Computed values

formula, symmetry, case, theory, remark, result
CH2CHNH2/NiSi2(111) (Si-terminated), -, -, r2SCAN+rVV10//rev-vdW-DF2, the same calculation in rev-vdW-DF2 missed its lab check, adsorption energy (negative values indicate binding) -1.25 eV; formation energy w.r.t. CH4(g) + NH3(g) + H2(g) 1.88 eV
the gas-phase abstraction MoOCl4 + H → MoOCl3 + HCl, -, -, ωB97X-D3(BJ), -, entropy of reaction at 298 K and 1 bar 68.2 J/(mol K); ZPE correction to ΔH_rxn 12.5 kJ mol⁻¹
polar orthorhombic (Pca21) Hf0.5Zr0.5O2 with Ga on 6.25% of the cation sites and Ta on 6.25% of the cation sites, -, "stress-free, one quasi-random Hf14Zr14Ga2Ta2O64 cell", DFT-HSE06, -, "mean static relative permittivity at constant strain 24.0; κ along the long axis a (static, fixed strain) 19.7; low-frequency dielectric constant along [010], clamped cell 26.5; static dielectric constant parallel to the polarization axis c at constant strain 25.7"
the reactant complex of the gas-phase reaction MoO2Br2 + Si(NH2)3 → MoO2Br + SiBr(NH2)3, -, "doublet; second reactant: a molecular model of a K centre, which is a threefold Si with an unpaired electron; surface modeled: silicon nitride", ωB97X-D3(BJ), -, Mo-Br internuclear distance for the bond broken in going from reactants to products 2.53 Å; Mayer bond order of the Mo–Br bond broken in the reaction 0.85; r(Si–Br) for the bond made in the reaction 3.19 Å; Mayer bond order of the Si–Br bond formed in the reaction 0.11
a-InGaO (In:Ga = 2:1), -, "Ga atom (bonded to 4 O at 1.80 to 1.89 Å) (the lower in coupling of 2 such), melt-quench model no. 1, without defects", LAK on r2SCAN geometries, "such values missed their lab check; a learned potential made the glass; the sign means little, as η is near 1", ⁷¹Ga C_Q 18.1 MHz
bare ruthenium(0001), -, "reaction HfCpCl3 → C5H4Cl3Hf* + H* (by C-H scission; HfCpCl3 = trichloro(cyclopentadienyl)hafnium), 1.01 nm² periodic slab model", r2SCAN+rVV10, -, d_TS(C–H) of the bond cleaved in the reaction 1.53 Å; lower bound on the imaginary frequency along the reaction coordinate at the transition state 932 cm^-1; ZPE contribution to the energy of the transition state measured from the separated reactants -0.20 eV
La3Pt4Zn4, Immm, "r²SCAN geometry, a < b < c setting", r2SCAN + Boltzmann transport with a constant relaxation time, this method missed its lab check on Hall coefficients for a constant mean free path; the mean Hall coefficient's sign depends on the scattering that is assumed; so anisotropic that a polycrystal's value can lie far from the mean, "low-field Hall coefficient R_0 for H ∥ a at T = 295 K 5.48 ×10⁻¹⁰ m³/C; ordinary Hall coefficient for B ∥ b and ω_cτ ≪ 1 at 295 K (R_H < 0 for electrons) -0.509 ×10⁻¹⁰ m³/C; ordinary Hall resistivity per unit field ρ_H/B at 295 K for weak B along c (negative for electron-like conduction) -0.388 ×10⁻¹⁰ m³/C; ordinary Hall coefficient R_0 in the weak-field limit at 295 K, averaged over directions (negative for electron-like carriers) 1.53 ×10⁻¹⁰ m³/C"
bare platinum(111), -, "reaction Ru(tmm)(CO)3 → Ru(tmm)(CO)2* + CO* (Ru(tmm)(CO)3 = tricarbonyl(trimethylenemethane)ruthenium) at a full inhibitor layer of aniline (bound by aniline → aniline*; 1.8 per nm²), 1.67 nm² periodic slab model", r2SCAN+rVV10, "the inhibitors move aside, over an unknown barrier", reacting Ru-C distance at the transition state 2.45 Å; reacting Ru-Pt distance at the transition state 2.78 Å; reacting C-Pt distance at the transition state 2.05 Å
the gas-phase ion-pair formation e⁻ + B(SiMe3)Cl2 → B(SiMe3)Cl⁺ + Cl⁻ + e⁻, -, -, r2SCAN-D4//ωB97X-D3(BJ), not checked against measurements, thermodynamic threshold (T = 0 K) 7.84 eV
the gas-phase reaction GaH2(iBu) → GaH2 + iBu, -, -, a collision-limit estimate on ωB97M-V//PBE0-D3(BJ), not checked against measurements, log10 of the upper limit to the high-pressure-limit rate constant (s⁻¹) at 200 °C -14.2; log10 of the upper limit to the high-pressure-limit rate constant (s⁻¹) at 300 °C -8.4; log10 of the upper limit to the high-pressure-limit rate constant (s⁻¹) at 400 °C -4.4
a-Al2O3 (7.2 OH/nm²), -, "TiCl4 adsorbed, 1.11 nm² periodic slab model", transition-state theory on ωB97M-V//r2SCAN+rVV10, not checked against measurements; one patch of a glass that a learned potential made; the slab has a lower form, Arrhenius activation energy of molecular desorption at 250 °C 1.60 eV; log10 of the rate coefficient for molecular desorption in s⁻¹ at 150 °C -1.2; log10 of the rate coefficient for molecular desorption in s⁻¹ at 250 °C 2.4; log10 of the rate coefficient for molecular desorption in s⁻¹ at 350 °C 4.9; log10 of the rate coefficient for molecular desorption in s⁻¹ at 450 °C 6.6
near-interface Si2O≡Si• center with added H in HfO2/Si(001), -, "0.5 Å deep in Si, interface 1, top HfO2/Si(001) interface", DFT-HSE06, one site in one model; a lower structure may be missing; this method missed its lab check, "passivation reaction energy referenced to molecular H2 (E_F at Si mid-gap, negative = exothermic) -1.33 eV"